Computed values

formula & system & theory & shortest bond length from Bi to the ligand's phosphoryl O [Å] & longest Bi–O bond to the ligand's phosphoryl groups [Å] & shortest Bi–OH2 bond length [Å] & longest Bi–OH2 bond length [Å] \\
\hline
[Bi(H2PO4)2(H2O)4]⁺(aq) & distorted pentagonal pyramidal, singlet, ligand bound by 2 phosphoryl O, protonated at phosphoryl O ×4; ligand, in any protonation state: phosphate & B3LYP-D4/C-PCM with no outer waters & 2.190 & 2.341 & 2.479 & 2.562 \\